Computed values

## gaseous tetrakis(trifluorophosphine)nickel (Ni(PF3)4), Ni atom (bonded to 4 P), isolated-molecule calculation
HSE06 ΔSCF on r2SCAN+rVV10 geometries results
remark: its lab check passed, but lacked some of these elements; less sure for a transition metal in a compound
shift in Ni 2p3/2 core ionisation energy relative to nickel attached to 4 C in Ni(CO)₄ gas: 0.44 eV

## CHOH* → HCO* + H* on N/Ti-terminated TiN(100)
r2SCAN+rVV10//rev-vdW-DF2 results
remark: not checked against measurements
reaction energy for separately adsorbed reactants and products: -0.12 eV

## an isolated pair of neutral Se and Rh atoms, lowest electronic state found, relative to the separate atoms
scalar-relativistic MP2 results
remark: not checked against measurements
two-body interaction energy at 0.45 Å separation: 3194.0 eV
two-body interaction energy at 0.5 Å separation: 2269.4 eV
two-body interaction energy at 0.6 Å separation: 1219.0 eV
two-body interaction energy at 0.7 Å separation: 714.3 eV
two-body interaction energy at 0.8 Å separation: 440.0 eV
two-body interaction energy at 0.9 Å separation: 275.5 eV

## amorphous InGaZnO4 with 6.9 OH per nm², O atom (in C10H14InO4; bonded to C and In; accepting an H bond from O; one of 4 alike) of the adsorbed product of the step O-H* + In(acac)3 → O-In(acac)2* + Hacac, coverage 0.86 per nm²
HSE06 ΔSCF on r2SCAN+rVV10 geometries results
remark: not checked against measurements; one small patch, and a learned potential made the glass; the surface is metastable, as it has a lower form; the product may have lower forms
core-level O 1s binding-energy shift (relative to O bonded to C and In in gaseous In(acac)3): -0.29 eV

## SiH₃F_ads → SiH₂F_ads + H_ads on silicon-terminated tetragonal MoSi₂(112)
harmonic transition-state theory on RPBE//rev-vdW-DF2 results
log10 of the forward rate constant in s⁻¹ at 200 °C: 8.0
log10 of the forward rate constant in s⁻¹ at 300 °C: 8.6
log10 of the forward rate constant in s⁻¹ at 400 °C: 9.0
log10 of the reverse rate coefficient in s⁻¹ per surface site at 300 °C, for unit coverages of the reacting species: 0.2
log10 of the reaction probability per gas-surface collision at 300 °C: -7.2

## Ir (Fm-3m), cleavage on the (310) plane, cut between atomic planes 0.61 Å apart
r2SCAN meta-GGA results
traction at a rigid opening displacement of 0.15 Å: 26.1 GPa
traction at a rigid opening displacement of 0.3 Å: 38.9 GPa
traction at a rigid opening displacement of 0.45 Å: 43.2 GPa
traction at a rigid opening displacement of 0.51 Å: 43.5 GPa
traction at a rigid opening displacement of 0.6 Å: 42.9 GPa
traction at a rigid opening displacement of 0.8 Å: 39.4 GPa

## monoclinic ZrO₂(1̄11), hydroxylated (4.5 bridging OH per nm²), reaction [C4H8O]H* + MoO2Cl2 → [C4H8O]MoO2Cl* + HCl at a full inhibitor layer of butanal (bound by butanal + H* → C4H9O*; 3.0 per nm²), 1.33 nm² surface unit cell
optB88-vdW//r2SCAN+rVV10 results
remark: not checked against measurements
ΔE‡ relative to the separated reactants: -1.03 eV
reaction barrier from the adsorbed state: 0.27 eV
energy of the adsorbed products relative to the separated reactants: -1.64 eV
ΔEr for non-interacting reactants going to non-interacting products: -1.23 eV

## gas-phase reaction Ti(OiPr)4 → Ti(OH)(OiPr)3 + propene
ωB97M-V//PBE0-D3(BJ) results
remark: not checked against measurements
enthalpy change of the reaction at 298 K: 71.6 kJ mol⁻¹
Gibbs energy change on reaction at 298 K and 1 bar: 15 kJ mol⁻¹
Gibbs energy change on reaction at 500 K and 1 bar: -26 kJ mol⁻¹
Gibbs energy change on reaction at 700 K and 1 bar: -68 kJ mol⁻¹

## water attack on the SiN_x model cluster Si(OH)₃-NH₂ in the aqueous phase with rupture of the Si–N bond, extra explicit H2O: 3, medium: pure water, mechanism: associative
r2SCAN-D4/SMD//B3LYP-D4 results
remark: this method missed its lab check; ωB97M-V's Si-N barriers are far below those from measured etch rates
overall free-energy barrier ΔG‡ (25 °C, largest climb from the reactants or any earlier minimum): 35.9 kJ mol⁻¹
log10(k_Eyring/s⁻¹) per bond at 25 °C in pure water: 6.5

## the gas-phase dissociative electron attachment e⁻ + SiCl2(py) → SiCl(py) + Cl⁻, py: pyridine
B2GP-PLYP-D3(BJ)//ωB97X-D3(BJ) results
remark: not checked against measurements
thermochemical threshold at 0 K: 0.68 eV

## gas-phase reaction [Al(vinyl)3]2 → 2 Al(vinyl)3
a collision-limit estimate on ωB97M(2)//PBE0-D3(BJ) results
remark: not checked against measurements
log10(k∞,max/s⁻¹) at 200 °C: 8.0
log10(k∞,max/s⁻¹) at 300 °C: 9.8
log10(k∞,max/s⁻¹) at 400 °C: 11.0

## elemental silicon, (V_Si + Fᵢ) complex, charge -1, spin 1, about C3v symmetry, nucleus: Si with 4 Si at 2.36 to 2.37 Å, 3.91 Å from the atom with the most spin, mean of 6 alike
DD-PBE0 on HSE06 geometries results
net spin within the atom's Voronoi cell: 0.027 electrons